First-principles data

wide sample 6 of the contact of amorphous Ti₀.₅₀(Si,Ge)0.50 on Si₀.₅Ge₀.₅ with Ge replaced by B at plane 2, site 6 (3 Ge and 1 Si neighbours); DFT-r2SCAN; volume change on adding the dopant -20.2 Å3; energy change remaining after removal of the dopant 0.00047 eV; unsigned residual change in volume following dopant removal 1.2 Å3
Cu Σ9(221) GB + O (interstitial, site 1); DFT-r2SCAN; excess volume per unit area 0.449 angstrom; RA 0.825 fΩ m²
B-for-Si substitution in layer 1 of a-Zr₀.₅₀Si₀.₅₀/Si interface sample 3 (site 2, NN: 1 Zr + 3 Si); r2SCAN (our DFT code, unrelaxed, k points: 4); E_seg relative to the bulk -0.34 eV; electron barrier height shift 0.209 eV
sample 6 of the contact of amorphous Ti₀.₅₀(Si,Ge)0.50 on Si₀.₅Ge₀.₅ with Ge replaced by Sb at plane 4, site 3 (1 Ge and 3 Si neighbours); HSE06 with spin–orbit coupling; E_seg relative to the bulk -0.59 eV; electron barrier height shift -0.710 eV
a Σ19(331) grain boundary in Cu; r2SCAN (our DFT code, on a learned potential's structure, grain ang: 18, mesh ang: 45, relaxed ang: 11); grain boundary energy (GBE) 0.928 J m⁻²
C-doped Ru (11-24) GB (substitutional, tight site); r2SCAN (our DFT code, on a learned potential's structure, cutoff ev: 500, lead ang: 26, mesh ang: 30, transmission mesh ang: 130); RA 0.693 fΩ m²
Ga jump from Si³⁺ to Si⁴⁺ via bridging O in amorphous SiO₂ with an O vacancy (across bridge 1, ∠Si–O–Si = 115°); HSE06 (CP2K, on relaxed structures, arrangements: 3, mesh: 1, spin orbit: False); E_final − E_initial for the jump 0.140 eV
-1%-strained Os(1 ML)/Au(111) surface with adsorbed oxygen; r2SCAN (VASP, free layers: 2, k points: 12, layers: 4); E_ads(O) at 1/4 ML -4.00 eV